Simulation summary

PBE0-D3(BJ)//ωB97X-D3(BJ) gives the gas-phase abstraction reaction of GeH4 with CF3 to give GeH3 and CHF3 (remark: the same calculation in ωB97M-V missed its lab check on activation energies) a ΔH‡(298 K) relative to separated reactants on the doublet surface of 0.7 kJ mol⁻¹.
DFT (r2SCAN) predicts that O at a vacancy trap on the Ta sublattice of Ta4N5 [I4/m] (O surrounded by 3 Ta and 1 N, with matrix N pushed off the regular sites) has a QTAIM atomic charge q(O) of -1.24 e and a Bader atomic volume of oxygen of 12.5 Å³.
DFT (r2SCAN) gives GaN (P63mc) with Sc on 6.25% of the Ga sites (2.7×10²¹ cm⁻³) (periodic array of neutral dopants, at the undoped r2SCAN lattice) (remark: not checked against measurements) a mean lattice strain Δa/a on cell relaxation of 0.534 %, a stress-free strain along c of 0.394 %, an eigenstrain perpendicular to the c axis of 0.604 %, a ratio of linear lattice strain to dopant concentration, ε/N of 1.94 Å³ and a theoretical lattice-strain contribution to the doping-induced band gap change of -0.101 eV.
hybrid DFT (HSE06) gives an O vacancy with added S near the interface of amorphous Al2O3 on β-Ga2O3(-201) (1.1 Å into the β-Ga2O3 from interface 1) (remark: one site in one model; not checked against measurements) a passivation reaction energy (negative if exothermic) exchanging atoms with orthorhombic S8 (Fermi level at mid-gap of β-Ga2O3) of 0.87 eV and a passivation reaction energy (negative if exothermic) from H2S, releasing H2 (Fermi level at mid-gap of β-Ga2O3) of 1.29 eV.
LC-ωPBE-D3(BJ)/SMD//B3LYP-D4 predicts that neutral aqueous hydrolysis of AlCl2(H2O)–OAl(OH)2(H2O) (a cluster mimicking Al2O3) at the Al–O bond (neat H₂O, hydrolytic route, 3 added explicit H₂O) (remark: this method missed its lab check; the change with temperature is unreliable; the metal has fewer neighbors than in many solids, so may react far more easily than its film; the metal may hold too few waters; ωB97M-V's barriers on metals are below measured ones; forms with a further bridge, which can be much lower, were left out) has a base-10 logarithm of the per-bond Eyring rate (s⁻¹) in neat water at 80 °C of 5.4 and a base-10 logarithm of the per-bond Eyring rate (s⁻¹) in neat water at 160 °C of 6.8.
rev-vdW-DF2//r²SCAN+rVV10 predicts that the etch step (*O)3SiCl + HCl(g) + H2O(g) → (*O)2SiCl2 + *OH + H2O(g) (HCl breaking the Si-O back bond, with H2O as the proton's relay) on SiO2(101) surface in the α-cristobalite phase with a silanol number of 4.9 OH/nm² (single silanols) (in-plane cell area of 1.63 nm²) (remark: r2SCAN+rVV10 missed its lab check on barriers; a higher saddle may lie on the way; a lower path may exist; a proton is already shared or passed in the adsorbed state) has an Ea (from the adsorbed state) of 2.17 eV.
r²SCAN+rVV10 predicts that the etch step *Ga + *NH + HF(g) + H2O(g) → *Ga-F + *NH-H + H2O(g) (HF splitting its H-F bond over Ga and NH, with H2O as the proton's relay) on GaN(10-10) surface passivated with one fluorine atom on every top-layer gallium and one hydrogen atom on every top-layer nitrogen (in-plane cell area of 0.99 nm²) (remark: the saddle covers only a later part of the step) has a Ga-F distance at the transition state (a bond that the reaction forms) of 1.94 Å, a O-H distance at the transition state (a bond that the reaction forms) of 0.97 Å, a N-H distance at the transition state (a bond that the reaction forms) of 1.22 Å, a fluorine–hydrogen separation in the transition state for the bond that breaks of 2.36 Å, an oxygen–hydrogen separation in the transition state for the bond that breaks of 1.34 Å and a lower bound on the wavenumber of the unstable (imaginary) mode at the TS of 560 cm-1.
r²SCAN+rVV10 on rev-vdW-DF2 geometries predicts that an ordered monolayer of the alcohol C18H38O (R-OH → RO* + ½ H2, R = octadecyl) on bare Cu(100) (remark: not checked against measurements; a small difference, which magnifies errors) has a differential reaction energy per molecule from 3.94 to 4.51 molecules/nm² (negative = favorable) of -2.2 eV and a differential reaction energy per molecule from 4.51 to 5.26 molecules/nm² (negative = favorable) of -2.2 eV.
LAK on r²SCAN geometries gives an In atom (bonded to 5 O; 3.81 Å from the defect) at an O vacancy (charge 0; the missing O was bonded to 1 In and 2 Ga; nearest metals Ga at 1.4 Å, In at 1.9 Å, Ga at 2.2 Å, In at 3.6 Å and Ga at 3.7 Å) in a-In-Ga-O (cation ratio In:Ga = 1:1) (remark: such values missed their lab check, which had only other elements; a learned potential made the glass) a ¹¹⁵In quadrupole coupling C_Q (eQV_zz/h) of 206 MHz.
TASK on r²SCAN geometries gives InAlP2 (P-4m2) with Zn on 3.12% of the Al sites (3.4×10²⁰ cm⁻³) (ordered alloy, periodic array of neutral dopants, at the undoped r2SCAN lattice, no spin-orbit coupling) (remark: the same calculation in HSE06 missed its lab check; the band edge that is followed isn't the host's outermost in this method) a theoretical Eg(charged) − Eg(neutral) for the undoped host with as many holes in jellium of 0.016 eV.
optB86b-vdW on r²SCAN geometries gives iridium diffusing by the vacancy mechanism in zirconium carbide [Fm-3m] (C-site substitutional–vacancy pair, vacancy also on the C site) (remark: not checked against measurements) a solute–vacancy binding enthalpy at 0 K (positive when the pair is bound) of 0.39 eV.
RPBE//rev-vdW-DF2 gives the ZrCpCl3 + AlH3 → ZrCpCl2 + AlH3Cl reaction on Al-terminated ZrAl3(110) in the D0_23 structure, all species adsorbed (remark: this method puts whole depositions too far uphill) a reaction energy at infinite separation of the adsorbed species of -0.29 eV.
DFT (r2SCAN) gives the nitrogen-vacancy–fluorine complex near the interface of Al2O3-capped Al0.25Ga0.75N(0001) (interface 1 (Al2O3 on Ga-polar Al0.25Ga0.75N(0001)), 4.0 Å into the Al0.25Ga0.75N) (remark: one site in one model; not checked against measurements) a F binding energy at fixed charge state q = +2 (free-atom reference, positive = bound) of 7.12 eV, a F binding energy at fixed charge state q = +1 (free-atom reference, positive = bound) of 5.03 eV, a F binding energy at fixed charge state q = 0 (free-atom reference, positive = bound) of 6.03 eV, an energy cost of removing the bound F as a free atom with the Fermi energy at the valence band edge Ev of Al0.25Ga0.75N of 7.11 eV, a binding energy relative to an isolated F atom with the Fermi level at midgap of Al0.25Ga0.75N (positive = bound) of 5.74 eV and an energy released on binding a free F atom with the Fermi level at the bottom of the Al0.25Ga0.75N conduction band of 6.03 eV.
r²SCAN+rVV10 gives the reaction Si-C + HBr → Si-Br + H-C of one molecule with one Si-C bond in SiOCN (amorphous, 11 at% H, model formula Si40O40N18C10H14) (at one 1.88 Å bond picked as typical, with the attacked Si bonded to 2 O, 1 N and 1 C, and the leaving C to 2 H and 2 Si at angles of 106°, 106° and 129° to the bond, before the molecule comes) (remark: the glass is a bond-switching model) a Bader charge on the attacked Si atom of 3.11 e and a leaving C Bader charge of -1.49 e.
DD-PBE0 on HSE06 geometries gives N_P-V_P in ZB indium phosphide (charge 0, spin 1/2, about C1 symmetry, nucleus: P with 4 In at 2.54 to 2.58 Å, 6.64 Å from the atom with the most spin) (remark: this charge is never the stable one) an integrated spin magnetization in the atom's Voronoi volume of 0.024 electrons.
HSE06-D3(BJ)//r²SCAN+rVV10 gives the etch step (*Ge)GeH2Cl + HCl(g) → *GeH + GeH2Cl2(g) (HCl breaking the last Ge-Ge back bond) on hydrogen-terminated germanium (111) with one Ge-H bond per top-layer atom (in-plane cell area of 1.25 nm²) (remark: r2SCAN+rVV10 missed its lab check on barriers) an Ea (from the adsorbed state) of 1.83 eV, an E(TS) − E(separated reactants) of 1.56 eV and an activation energy of the reverse reaction starting from the adsorbed products of 1.74 eV.
DFT (r2SCAN) predicts that an O atom (bonded to 3 In and 1 Zn; 3.45 Å from the defect) at two interstitial H from a split H2 (charge 0; as one H on metal and a hydroxyl; the metals nearest to either H are In at 1.8 Å, In at 2.6 Å, In at 2.6 Å, In at 2.6 Å and In at 2.7 Å) in a-InGaZnO (In:Ga:Zn = 4:1:1) (remark: such values missed their lab check; a learned potential made the glass) has a ¹⁷O quadrupole coupling constant (C_Q) of -3.51 MHz and a quadrupolar asymmetry parameter ηQ of 0.88.
DFT (r2SCAN) gives the point defect As_O in baddeleyite-type hafnium oxide (threefold-coordinated O site, charge state +1, As relaxed off-site into an interstitial–vacancy-like configuration) an off-center displacement of As of 1.30 Å.
ωB97X-D3(BJ) gives the transition state for the gas-phase ligand-exchange reaction HfH(CH3O)3 + SiH4 → HfH2(CH3O)2 + SiH3OCH3 (S = 0 pathway) a length of the Hf-O bond being cleaved of 2.13 Å, a Hf–O Mayer BO (bond being broken) of 0.51, a length of the Si-H bond being cleaved of 1.64 Å, a Si–H Mayer BO (bond being broken) of 0.58, a forming Hf–H bond length of 2.03 Å and a Mayer bond order of the incipient Hf···H bond of 0.33.
r²SCAN with HSE06 band edges predicts that the point defect Pt_Hf in hafnium silicate [I41/amd] (under the most favourable growth conditions for the dopant, Δμ_Pt = 0 eV and Δμ_Hf = -9.45 eV relative to the elemental phases) (remark: an unsure finite-size correction; not checked against measurements) has an E_form at the VBM (q = -4) of 21.68 eV.
PBE0-D3(BJ)/SMD//B3LYP-D4 predicts that the aqueous cleavage of the Zr-O bond of ZrF3-OZr(OH)3 (a cluster model of ZrO2) by H3PO4 (3 further explicit waters, etchant at 1 mol/L, an alternative to the lowest path found, a path on which the metal first binds the new group) (remark: this method missed its lab check; the metal has fewer neighbors than in many solids, so may react far more easily than its film; the metal may hold too few waters; ωB97M-V's barriers on metals are below measured ones; forms with a further bridge, which can be much lower, were left out) has an effective activation Gibbs energy at 25 °C (maximum rise above the lowest preceding minimum, reactants included) of 38.3 kJ mol⁻¹.
r²SCAN+rVV10//rev-vdW-DF2 predicts that SiH4 adsorbate on Rh(111) predosed with 1.3 hfac per square nanometre (1.57 nm² cell, hfac: hexafluoroacetylacetonate) (remark: the same calculation in rev-vdW-DF2 missed its lab check on clean surfaces; an adsorbed state may be short-lived; only a state on top of the layer, and a chemisorbed one may have been missed; it may split as it lands; the slab's lower magnetic state isn't used) has an adsorbate binding energy (negative = attractive) of -0.17 eV.
hybrid DFT (HSE06) gives O_C-Sc_Si in 4H-silicon carbide [P63mc] (hexagonal C site plus cubic (k) Si site, M(q = +1) = 0 μ_B, M(q = 0) = 1 μ_B) (remark: the carrier changes its orbital on the way; such barriers missed their lab check, and real ones can be far lower) a classical h⁺ capture barrier (CCD curve crossing, q_initial = 0) of 1.26 eV.
PBEsol on r²SCAN+rVV10 geometries predicts that ferroelectric orthorhombic (Pca2_1) Hf0.5Zr0.5O2(001) sandwiched between RuAl(110) electrodes under short-circuit conditions (8 cation planes thick, ordered alloy, CsCl-type RuAl strained to fit the film, abrupt single-domain model, polarization counted from cubic fluorite, with 1 O removed for each outermost cation at its top interface, polarized away from the top interface) (remark: not checked against measurements) has a change in electron barrier height at the top interface relative to the stoichiometric interface of -0.14 eV.